Calculations on the band of the bend of CH bonded to two C and Ru (mixed with the C-C stretch of CH bonded to two C and Ru; wag of CH2 bonded to two C; the 2nd highest in wavenumber of 5 such; one mode per cell) at the reacting site after the step O-H* + Ru(EtCp)(dmpd) → O-Ru(EtCp)* + Hdmpd (dmpd = 2,4-dimethylpentadienyl) on (101)-oriented alpha-cristobalite SiO₂ with 4.9 Q3 Si-OH surface sites per nm² (in-plane cell area of 1.6 nm²) with GGA-PBEsol (remark: not checked against measurements; the product may have lower forms) yield an infrared intensity I⊥ (per cell, field perpendicular to the surface plane) of 3.6 km/mol.
Calculations on the band of the antisymmetric deformation of SiH3 bonded to Ge (4 modes per cell) at the reacting site after the step Si2H6(g) → SiH3* + SiH3* (at neighbouring atoms of two dimers in one row (bare Ge and bare Ge)) on Si(001)-(2×1):H surface (termination intact outside the sites involved) (in-plane cell area of 2.4 nm²) with GGA-PBEsol (remark: not checked against measurements; the product may have lower forms; rough, from few k-points) yield an IR band intensity per simulation cell (sum over both field directions parallel to the surface) of 240 km/mol.